DFT results

* clean β-Ga₂O₃(010) surface, C atom (in C4F5; bonded to F and 2 C, and to Ga of the surface) of reacted hexafluorobutadiene (split into F (on Ga) and C4F5 (on Ga and O)), surface coverage 0.73 nm⁻²: r²SCAN ΔSCF on r²SCAN+rVV10 geometries (remark: not checked against measurements; the surface is metastable, as it has a lower form; other products may be lower) core-level C 1s binding-energy shift relative to C bonded to 2 C and F in gaseous C₄F₆ -1.62 eV, initial-state part of the C 1s shift (relative to C bonded to 2 C and F in gaseous C4F6) 0.22 eV, final-state (screening) part of the C 1s shift (relative to C bonded to 2 C and F in gaseous C4F6) -1.84 eV
* Ru(acac)2(CO)2 adsorbed on Ru(10-15) precovered with 4.1 CH3 per nm², 1.69 nm² cell, acac: acetylacetonate: r²SCAN+rVV10//rev-vdW-DF2 (remark: the same calculation in rev-vdW-DF2 missed its lab check on clean surfaces) adsorption energy, with more negative values meaning stronger binding -3.23 eV